DFT results

TiPd$_{6}$Sn (space group P4/mmm, No. 123) by r2SCAN -> avg. Bader charge (Ti) 1.60 e, avg. Bader charge (Pd) -0.41 e, avg. Bader charge (Sn) 0.83 e
CsNa$_{2}$Fe$_{3}$(P$_{2}$O$_{7}$)$_{2}$Cl (space group C2/c, No. 15) by r2SCAN+U -> avg. Bader charge (Cs) 0.90 e, avg. Bader charge (Na) 0.90 e, avg. Bader charge (Fe) 1.53 e, avg. Bader charge (P) 3.87 e, avg. Bader charge (O) -1.57 e, avg. Bader charge (Cl) -0.75 e
CmI$_{2}$Cl (space group C2/m, No. 12) by r2SCAN+rVV10 -> mean net Bader charge per curium atom 1.88 e, avg. Bader charge (I) -0.59 e, avg. Bader charge (Cl) -0.69 e
Y$_{2}$CmN$_{3}$ (space group P$\bar{3}$m1, No. 164) by r2SCAN -> avg. Bader charge (Y) 1.97 e, mean net Bader charge per curium atom 1.75 e, avg. Bader charge (N) -1.89 e
Zr3Rh2PtZn3 (space group P-62m) by r2SCAN -> avg. Bader charge (Zr) 1.64 e, avg. Bader charge (Rh) -1.67 e, avg. Bader charge (Pt) -1.45 e, avg. Bader charge (Zn) -0.04 e
La$_{6}$CuTe$_{5}$ (space group C2/m, No. 12) by r2SCAN+rVV10 -> avg. Bader charge (La) 1.48 e, avg. Bader charge (Cu) -1.81 e, avg. Bader charge (Te) -1.41 e
La$_{2}$AgAl$_{2}$ (space group C2/m, No. 12) by r2SCAN -> avg. Bader charge (La) 1.14 e, avg. Bader charge (Ag) -1.50 e, avg. Bader charge (Al) -0.39 e
BaSrVS$_{4}$ (space group P2$_{1}$/m, No. 11) by r2SCAN+rVV10 -> avg. Bader charge (Ba) 1.52 e, avg. Bader charge (Sr) 1.55 e, avg. Bader charge (V) 1.53 e, avg. Bader charge (S) -1.15 e
MgCr$_{4}$S$_{8}$ (space group R3m, No. 160) by r2SCAN -> avg. Bader charge (Mg) 1.71 e, avg. Bader charge (Cr) 1.41 e, avg. Bader charge (S) -0.92 e
TlMn$_{2}$SbCl$_{8}$ (space group C2/m, No. 12) by r2SCAN+U+rVV10 -> avg. Bader charge (Tl) 0.78 e, avg. Bader charge (Mn) 1.42 e, avg. Bader charge (Sb) 1.72 e, avg. Bader charge (Cl) -0.67 e
CaAu$_{6}$Zn$_{6}$ (space group Immm, No. 71) by r2SCAN -> avg. Bader charge (Ca) 1.45 e, avg. Bader charge (Au) -0.65 e, avg. Bader charge (Zn) 0.40 e
Ti$_{3}$CTe$_{3}$ (space group P2$_{1}$/m, No. 11) by r2SCAN+rVV10 -> avg. Bader charge (Ti) 1.50 e, avg. Bader charge (C) -2.14 e, avg. Bader charge (Te) -0.79 e
Eu3Al2P4 (space group C2/c) by r2SCAN -> avg. Bader charge (Eu) 1.39 e, avg. Bader charge (Al) 2.12 e, avg. Bader charge (P) -2.10 e
LaPd$_{2}$Zn (space group R$\bar{3}$m, No. 166) by r2SCAN -> avg. Bader charge (La) 1.55 e, avg. Bader charge (Pd) -0.87 e, avg. Bader charge (Zn) 0.19 e
Nb$_{3}$Rh$_{2}$In$_{3}$ (space group P$\bar{6}$2m, No. 189) by r2SCAN -> avg. Bader charge (Nb) 0.96 e, avg. Bader charge (Rh) -1.16 e, avg. Bader charge (In) -0.18 e
YCo$_{4}$Au$_{3}$O$_{12}$ (space group Im$\bar{3}$, No. 204) by r2SCAN+U -> avg. Bader charge (Y) 2.28 e, avg. Bader charge (Co) 1.54 e, avg. Bader charge (Au) 1.26 e, avg. Bader charge (O) -1.02 e
Y$_{10}$Si$_{3}$Se$_{7}$ (space group C2/m, No. 12) by r2SCAN -> avg. Bader charge (Y) 1.74 e, avg. Bader charge (Si) -2.18 e, avg. Bader charge (Se) -1.55 e
Li$_{3}$Mg(CO$_{3}$)(PO$_{4}$) (space group P2$_{1}$, No. 4) by r2SCAN -> avg. Bader charge (Li) 0.91 e, avg. Bader charge (Mg) 1.77 e, avg. Bader charge (C) 2.36 e, avg. Bader charge (P) 3.88 e, avg. Bader charge (O) -1.54 e
KBa$_{2}$IrO$_{4}$ (space group I4/mmm, No. 139) by r2SCAN -> avg. Bader charge (K) 0.79 e, avg. Bader charge (Ba) 1.55 e, avg. Bader charge (Ir) 1.07 e, avg. Bader charge (O) -1.24 e
K$_{2}$NaTcO$_{4}$ (space group I$\bar{4}$, No. 82) by r2SCAN -> avg. Bader charge (K) 0.84 e, avg. Bader charge (Na) 0.88 e, avg. Bader charge (Tc) 1.98 e, avg. Bader charge (O) -1.14 e
C$_{3}$H$_{3}$N$_{7}$O$_{3}$ (space group P$\bar{1}$, No. 2) by r2SCAN+rVV10 -> avg. Bader charge (C) 1.05 e, avg. Bader charge (H) 0.25 e, avg. Bader charge (O) -0.51 e, avg. Bader charge (N) -0.34 e
Ni4IrCu3 (space group P2/c) by r2SCAN -> avg. Bader charge (Ni) 0.06 e, avg. Bader charge (Ir) -0.60 e, avg. Bader charge (Cu) 0.11 e
SrMgInSn2 (space group I-4m2) by r2SCAN -> avg. Bader charge (Sr) 1.41 e, avg. Bader charge (Mg) 1.50 e, avg. Bader charge (In) -0.34 e, avg. Bader charge (Sn) -1.29 e
CH7N7O4 (space group P-1) by r2SCAN+rVV10 -> avg. Bader charge (C) 1.83 e, avg. Bader charge (H) 0.48 e, avg. Bader charge (O) -0.52 e, avg. Bader charge (N) -0.44 e
AgBSe$_{2}$ (space group P$\bar{1}$, No. 2) by r2SCAN+rVV10 -> avg. Bader charge (Ag) 0.31 e, avg. Bader charge (B) 0.84 e, avg. Bader charge (Se) -0.58 e
ThAs$_{2}$ (space group P4/nmm, No. 129) by r2SCAN -> avg. Bader charge (Th) 1.96 e, avg. Bader charge (As) -0.98 e
CaCu$_{5}$In$_{7}$ (space group Imm2, No. 44) by r2SCAN -> avg. Bader charge (Ca) 1.33 e, avg. Bader charge (Cu) -0.25 e, avg. Bader charge (In) -0.01 e
ZrRu$_{6}$Al$_{5}$ (space group Immm, No. 71) by r2SCAN -> avg. Bader charge (Zr) 1.60 e, avg. Bader charge (Ru) -1.88 e, avg. Bader charge (Al) 1.94 e
Cu5Zn4 (space group I4/mmm) by r2SCAN -> avg. Bader charge (Cu) -0.10 e, avg. Bader charge (Zn) 0.13 e
Sr$_{4}$CaB$_{3}$N$_{6}$ (space group Im$\bar{3}$m, No. 229) by r2SCAN -> avg. Bader charge (Sr) 1.49 e, avg. Bader charge (Ca) 1.46 e, avg. Bader charge (B) 2.07 e, avg. Bader charge (N) -2.27 e
BaSbS2F (space group P-1) by r2SCAN+rVV10 -> avg. Bader charge (Ba) 1.62 e, avg. Bader charge (Sb) 1.22 e, avg. Bader charge (S) -0.99 e, avg. Bader charge (F) -0.85 e
Y$_{3}$Co$_{2}$Ge$_{4}$ (space group C2/m, No. 12) by r2SCAN -> avg. Bader charge (Y) 1.72 e, avg. Bader charge (Co) -0.70 e, avg. Bader charge (Ge) -0.94 e